DFT results

Compound  Symmetry  Case  Theory  Remark  Result
Ge2Si3C5  Imm2  sheet, 2 layers  r²SCAN+rVV10  -  average nearest-neighbor distance 1.871 angstrom; out-of-plane distance between the outermost atoms 25.13 angstrom; average layer-to-layer distance 14.42 angstrom
Cd3S2Se  Cc  (010) facet, 3.6 Å thin film  HSE  -  average nearest-neighbor distance 2.483 angstrom; film thickness (nucleus to nucleus) 2.101 angstrom; separation of the closest pair of atoms 2.461 angstrom
AlNiP  -  slab cut parallel to the (110) plane, approximately 12 Å thick, indexed in the ordered unit cell, with In on the outermost Al sites  GGA-PBEsol  -  average nearest-neighbor distance 2.336 angstrom; out-of-plane distance between the outermost atoms 10.88 angstrom; substituent–host NN distance in the slab 2.629 angstrom
Nb2TiVO8  Imm2  (100) surface, 10.0 Å film  r²SCAN  doubtful: a label or description may not fit the structure that was computed  average nearest-neighbor distance 1.916 angstrom; film thickness (nucleus to nucleus) 9.231 angstrom; separation of the closest pair of atoms 1.794 angstrom
Ag4ZnIn2  C2/m  (100) surface, 17.4 Å film  r²SCAN  -  average nearest-neighbor distance 2.751 angstrom; film thickness (nucleus to nucleus) 16.18 angstrom; separation of the closest pair of atoms 2.618 angstrom
CuCa2O2Cl2  I4/mmm  (100) facet, 9.6 Å thin film  r²SCAN  -  average nearest-neighbor distance 2.294 angstrom; film thickness (nucleus to nucleus) 7.825 angstrom; separation of the closest pair of atoms 1.908 angstrom
TaRh5Ga4  P4/mmm  (110) surface, 4.1 Å film  r²SCAN  -  average nearest-neighbor distance 2.592 angstrom; film thickness (nucleus to nucleus) 2.325 angstrom; separation of the closest pair of atoms 2.581 angstrom
Cu8Au  -  slab cut parallel to the (101) plane, thickness ≈ 10 Å, indexed as {311} in the underlying cubic cell, Ag substituted for the outermost Cu  GGA-PBEsol  -  average nearest-neighbor distance 2.511 angstrom; out-of-plane distance between the outermost atoms 10.64 angstrom; substituent–host NN distance in the slab 2.516 angstrom
D023 Ag3Mg  -  (100) facet, 10.2 Å thin film  r²SCAN  -  average nearest-neighbor distance 2.860 angstrom; film thickness (nucleus to nucleus) 8.355 angstrom; separation of the closest pair of atoms 2.824 angstrom
PbMn2I6  C2/m  sheet, 2 layers  HSE06+D3  -  average nearest-neighbor distance 2.953 angstrom; out-of-plane distance between the outermost atoms 10.82 angstrom; average layer-to-layer distance 7.156 angstrom
Pt4Rh3Ru2  C2/m  (001) facet, 11.6 Å thin film  r²SCAN  -  average nearest-neighbor distance 2.629 angstrom; film thickness (nucleus to nucleus) 9.525 angstrom; separation of the closest pair of atoms 2.590 angstrom
K2W2O7  P21/c  (010) surface, 6.9 Å film  HSE  -  average nearest-neighbor distance 1.963 angstrom; film thickness (nucleus to nucleus) 5.095 angstrom; separation of the closest pair of atoms 1.746 angstrom
Bi2Se3  R-3c  (0001) facet, 13.0 Å thin film  HSE  -  average nearest-neighbor distance 2.800 angstrom; film thickness (nucleus to nucleus) 11.41 angstrom; separation of the closest pair of atoms 2.680 angstrom
CuIrO4  I41md  (110) facet, 8.8 Å thin film  r²SCAN  -  average nearest-neighbor distance 1.834 angstrom; film thickness (nucleus to nucleus) 9.594 angstrom; separation of the closest pair of atoms 1.716 angstrom
AgAu  Pmma  (001) facet, 10.0 Å thin film  r²SCAN  -  average nearest-neighbor distance 2.848 angstrom; film thickness (nucleus to nucleus) 8.251 angstrom; separation of the closest pair of atoms 2.842 angstrom
Ga2NiRhLa  P4/nmm  (100) facet, 8.5 Å thin film  r²SCAN  -  average nearest-neighbor distance 2.532 angstrom; film thickness (nucleus to nucleus) 6.767 angstrom; separation of the closest pair of atoms 2.364 angstrom
Mn2ZrWO8  Cmmm  (010) surface, 3.5 Å film  HSE  not the ground state  average nearest-neighbor distance 1.900 angstrom; film thickness (nucleus to nucleus) 2.528 angstrom; separation of the closest pair of atoms 1.864 angstrom
Ni3Y2B6  Cmmm  (010) facet, 8.6 Å thin film  r²SCAN  -  average nearest-neighbor distance 1.953 angstrom; film thickness (nucleus to nucleus) 7.895 angstrom; separation of the closest pair of atoms 1.648 angstrom
Ni2AuSn2Sb2  R-3m  (10-11) surface, 11.0 Å film  r²SCAN  -  average nearest-neighbor distance 2.620 angstrom; film thickness (nucleus to nucleus) 9.815 angstrom; separation of the closest pair of atoms 2.530 angstrom
TiFe2Co5  I4/mmm  (100) surface, 7.7 Å film  r²SCAN  doubtful  average nearest-neighbor distance 2.415 angstrom; film thickness (nucleus to nucleus) 6.287 angstrom; separation of the closest pair of atoms 2.331 angstrom
Cu5Ni6Ta  P2/m  (001) facet, 6.1 Å thin film  r²SCAN  -  average nearest-neighbor distance 2.452 angstrom; film thickness (nucleus to nucleus) 4.186 angstrom; separation of the closest pair of atoms 2.442 angstrom
SnLa2Se5  -  slab cut parallel to the (100) plane, approximately 12 Å thick, indexed in the ordered unit cell, with Te on the outermost Se sites  GGA-PBEsol  -  average nearest-neighbor distance 2.817 angstrom; out-of-plane distance between the outermost atoms 11.79 angstrom; substituent–host NN distance in the slab 2.925 angstrom
Sn2Ir2Zn  P-3m1  (0001) facet, 11.0 Å thin film  r²SCAN  -  average nearest-neighbor distance 2.674 angstrom; film thickness (nucleus to nucleus) 9.149 angstrom; separation of the closest pair of atoms 2.654 angstrom
NiPtS4  P2/m  nanosheet, 2 ML  r²SCAN+D3(BJ)  -  average nearest-neighbor distance 2.285 angstrom; out-of-plane distance between the outermost atoms 7.686 angstrom; average layer-to-layer distance 5.218 angstrom